When HgMgS3Zn in Cm is calculated with GAM, the hole effective mass mh* harmonically averaged over directions is 0.504 m_0 and the energy of mixing ΔE_mix (reference states: HgZn2S3 and HgMg2S3, both in space group R3m) is 2.863 meV atom⁻¹.
We ran PET-OMAD-S (machine-learned potential) on CHfN3Nb3 in Pm-3m (remark: without LO-TO splitting) and found that its top zone-centre optical mode is 544 cm⁻¹.
When InGa2PSb2 in Cm (on the lattice of InGa2AsSb2) is calculated with r²SCAN, the mean nearest-neighbour (NN) spacing is 2.540 Å and the ⟨dNN⟩ (P site, 4-fold coordination) is 2.502 Å.
When AlAs2Ga2P in Imm2 is calculated with PBEsol, the longitudinal wave velocity of the polycrystalline aggregate is 5.527 km/s, the polycrystalline transverse sound velocity is 3.177 km/s and the elastic Debye temperature θD is 375.7 K.
When B2FeW2 in Immm is calculated with PET-OMAD-S (machine-learned potential), the bulk modulus B0 is 323 GPa.
We ran PET-OMAD-S (machine-learned potential) on AgAuTe4 in P2/c and found that its modulus of rigidity (Hill average) is 19.26 GPa, its VRH Young's modulus is 48.34 GPa, its Hill-averaged Poisson ratio is 0.255, its longitudinal wave velocity of the polycrystalline aggregate is 2.619 km/s, its polycrystalline transverse sound velocity is 1.502 km/s and its elastic Debye temperature θD is 166.8 K.
When TaPd in P4/nmm (-0.8% uniaxial strain along [100]) is calculated with HISS (remark: without LO-TO splitting), the top zone-centre optical mode is 213 cm⁻¹.
When Cd2PbS3 in P63mc is calculated with r2SCANh, the calculated lowest direct bandgap is 2.475 eV.
We ran r²SCAN on AsMn2 in P4/nmm (on the lattice of Mn2Sb) (remark: doubtful; without LO-TO splitting) and found that its top zone-centre optical mode is 196 cm⁻¹.
When Si3Ti2 in Fdd2 is calculated with PET-OMAD-S (machine-learned potential), the bulk modulus B0 is 144 GPa.
When ordered HfSi0.75Ge0.25 in Pm is calculated with PET-MAD-S 1.6 (machine-learned potential), the polycrystalline transverse sound velocity is 2.783 km/s and the elastic Debye temperature θD is 356.4 K.
When Ca2CdO6Te in R3 is calculated with LDA (remark: doubtful: it includes the strain energy of another functional's geometry), the formation energy from the elements is -2.33 eV per atom.
When Pt3Pd in I4/mmm (+3% biaxial strain in the (001) plane, other dimensions held) is calculated with EAM (force field), the minimum optical phonon frequency ω_min at the Γ point (imaginary modes negative) is 76.37 cm⁻¹.
When CaPPt in P63/mmc is calculated with PET-OMat-S (machine-learned potential), the modulus of rigidity (Hill average) is 35.33 GPa, the VRH Young's modulus is 93.67 GPa, the C11 is 186.0 GPa, the C12 is 112.8 GPa, the C13 is 46.94 GPa and the C33 is 97.49 GPa.
We ran PBEsol on RaCd2As2 in P-3m1 and found that its minimum optical phonon frequency ω_min at the Γ point (imaginary modes negative) is 53.01 cm⁻¹.
When Mo2W5 in R-3m (on the lattice of Ti2W5) is calculated with r²SCAN, the resistivity ρ at 300 K is 5.8 micro-ohm cm.
We ran HSE06 on Bi2CoO6 in P-31m (+0.8% uniaxial strain along [0001]) (remark: doubtful) and found that its calculated Eg is 1.06 eV.
We ran r²SCAN on HfFeIrIn in F-43m (remark: without LO-TO splitting) and found that its top zone-centre optical mode is 220 cm⁻¹.
When CaGe4O9 in C2 is calculated with LDA, the average electron effective mass is 0.36 m_0.
We ran HSE06+D3(BJ) on ordered Zr3Se1.5S0.5 in Amm2 and found that its calculated Eg is 0.00 eV.
When ordered AlP0.5As0.5 in R-3m is calculated with PBEsol, the C13 is 34.69 GPa, the C33 is 157.6 GPa, the C44 is 30.56 GPa, the Hill-averaged Poisson ratio is 0.273, the Vickers hardness predicted by an empirical model is 5.769 GPa and the longitudinal wave velocity of the polycrystalline aggregate is 6.413 km/s.
When ordered Sn0.5Ge0.25Si0.25 in I212121 is calculated with HISS, the calculated Eg is 0.53 eV.
We ran RPA@PBEsol on CoSi in P63/mmc (remark: doubtful: it includes the strain energy of another functional's geometry) and found that its formation energy from the elements is -0.19 eV per atom. Experimentally, CoSi (P213) has a formation enthalpy of -100.42 kJ/mol.
We ran PBEsol on ordered ZnSn0.5Si0.5P2 in I-4 and found that its maximum zone-centre vibrational frequency of the computational cell is 455.5 cm⁻¹.
When O6SrTeZn2 in R-3 is calculated with PBEsol, the static dielectric constant is 11.7.
We ran HSE06 on InPdTi in Cmcm and found that its mean density of states in a window of roughly ±0.2 eV centred on EF is 0.363 states/eV per atom, its DOS spin polarization near EF is -3.72 % and its max. atomic spin moment ms is 0.702 Bohr magnetons.
We ran r²SCAN on SrLa2Se3 in P-3m1 and found that its formation energy from the elements is -2.28 eV per atom.
We ran HSE12s on CrMoSi3C5 in R3m and found that its mean atomic volume is 11.0 Å³/atom.
When Co2Ni3Ti3 in P-62m is calculated with r²SCAN, the D_calc is 7.245 g/cc, the mean nearest-neighbour (NN) spacing is 2.426 Å, the lattice parameter a is 6.339 Å, the cell length c is 2.882 Å and the ⟨dNN⟩ (Ni site, 12-fold coordination) is 2.655 Å.
We ran r²SCAN on MgSc3Mn2 in P4/mmm (remark: doubtful: it relaxed to a cell whose proportions differ from the given one's by over 8%; without LO-TO splitting) and found that its top zone-centre optical mode is 257 cm⁻¹.
We ran HSE06 on Ag2S4SiZn in Pc (-2% uniaxial strain along [001]) and found that its calculated lowest direct bandgap is 3.066 eV, its strain energy Es is 1.494 meV atom⁻¹ and its uniaxial stress σ (positive in tension) is -1.103 GPa. As measured, unstrained Ag2S4SiZn (monoclinic, Pc) has a band gap of 3.28 eV (direct).
We ran PBEsol on BaBiSbO6 in P312 and found that its static dielectric constant is 11.3.